Calculations on a (131) slab of Zr5TaC6 (space group C2/m, monoclinic) with r2SCAN yield a workfunction of 3.7 eV.
With r2SCAN, we obtain for a (110) slab of Ti3Bi (space group Cmcm, orthorhombic) a workfunction of 4.0 eV.
Calculations on a (0001) slab of LiMg8Au6 (space group R-3, rhombohedral) with r2SCAN yield a workfunction of 3.4 eV.
With r2SCAN, we obtain for the (11-20) surface of ThFe4Co (space group P-6m2) a workfunction of 3.8 eV.
With r2SCAN, we obtain for a (101) slab of Sr3Sn5 (space group Cmcm, orthorhombic) a workfunction of 3.5 eV.
Calculations on a (013) slab of Ca2MgPd2 (space group Immm, orthorhombic) with r2SCAN yield a workfunction of 3.2 eV.
Calculations on a (111) slab of BiReO4 (space group Cmcm, orthorhombic) with r2SCAN yield a workfunction of 4.5 eV.
Calculations on a (101) slab of AgGe2Te3 (space group Immm, orthorhombic) with r2SCAN+rVV10 yield a workfunction of 4.8 eV.